Computed values

MgScNO (P4/mmm)
functional: PET-MAD-S 1.6 (machine-learned potential)
V/N: 10.5 Å^3/atom

Ca$_3$SeC$_3$ (Cmmm), +0.5% uniaxial strain along [010]
functional: HSE06
remark: without LO-TO splitting
highest phonon wavenumber at q = 0 (without LO–TO splitting): 1682 cm-1

GaAl$_3$PSb$_3$ (Pm)
functional: PBEsol
bulk elastic modulus: 59 GPa

barium chromium niobium sulfide Ba$_2$CrNbS$_6$ (Fm-3m)
functional: MS1
remark: not the ground state
largest on-site spin moment: 2.788 Bohr magnetons

MgMn2Au3 (P4/mmm)
functional: HISS
remark: not the ground state
calculated VBM–CBM gap: 0.00 eV

indium gold phosphide In$_2$Au$_3$P$_5$ (R3m)
functional: MACE-MPA-0 (machine-learned potential)
bulk elastic modulus: 61 GPa

scandium carbide Sc$_2$C (P-3m1), -0.5% biaxial strain in the (0001) plane
functional: r²SCAN+D3(BJ)-ATM
V/N: 17.6 Å^3/atom

Sr$_2$Sn intermetallic (Fm-3m)
functional: WC
directional harmonic mean hole mass ⟨1/m$_h$*⟩⁻¹: 0.450 m_0
Hill shear modulus: 16.33 GPa
E$_{VRH}$: 40.72 GPa
single-crystal elastic constant C11: 55.18 GPa
single-crystal elastic constant C12: 12.63 GPa